{"formula": "γ-MoC", "sg": "P-6m2", "case": "Si substituting for C, 1 in 18", "xc": "r2SCAN", "average DOS within approximately ±0.4 eV of the Fermi level [states/eV per atom]": 0.241}
{"formula": "NbIrCo4", "sg": "F-43m", "case": "neutral Nb monovacancy (VNb), 24 atoms/cell", "xc": "r2SCAN", "average DOS within approximately ±0.4 eV of the Fermi level [states/eV per atom]": 0.926, "spin polarisation in the vicinity of the Fermi level [%]": -49.47, "total spin magnetic moment of the cell [μB]": 30.68, "maximum site-projected spin moment [μB]": 1.987}
{"formula": "La2AgSi3", "sg": "P-6m2", "case": "(11-20) surface, 4.2 Å film", "xc": "MACE-MPA-0 (machine-learned potential)", "surface energy per unit area [J m-2]": 0.95}
{"formula": "Zr2TiS6", "sg": "P-3m1", "case": "neutral interstitial Cu atom (Cu_i), vs. pure elements, 36 atoms/cell", "xc": "LDA", "remark": "doubtful: it includes the strain energy of another functional's geometry", "defect formation energy [eV]": -0.21}
{"formula": "ZrMo2Ga4", "sg": "I4/mmm", "xc": "PET-OMat-S (machine-learned potential)", "V/N [Å3/atom]": 16.4}
{"formula": "Mg2YPd4Zn", "sg": "R-3m", "case": "neutral Y-on-Mg antisite, 32-atom cell", "xc": "AM05", "average DOS within approximately ±0.4 eV of the Fermi level [states/eV per atom]": 0.427}
{"formula": "Mg4CdZnSe6", "sg": "P2/m", "xc": "DD-RSH-CAM", "calculated largest spacing between adjacent energy levels near the Fermi level [eV]": 1.859, "calculated E_gap (HOMO-LUMO) [eV]": 1.859}
{"formula": "Ba2H3I", "sg": "P-3m1", "case": "(11-20) surface, 6.7 Å film", "xc": "r2SCAN", "electron affinity (EA) [eV]": 0.90}
{"formula": "ZrRh5Al4", "sg": "P4/mmm", "case": "(101) facet, 8.7 Å slab", "xc": "HISS", "workfunction [eV]": 3.57}
{"formula": "MgS2", "sg": "R-3m", "case": "(11-20) facet, 7.9 Å slab", "xc": "r2SCAN", "electron affinity (EA) [eV]": 3.84}
{"formula": "PbSnSSe", "sg": "Cm", "xc": "PBEsol", "formation energy per atom [eV atom⁻¹]": -0.50}
{"formula": "RhSn4", "sg": "I41/acd", "case": "(110) facet, 6.6 Å slab", "xc": "PET-OMAD-S (machine-learned potential)", "surface energy per unit area [J m-2]": 0.78}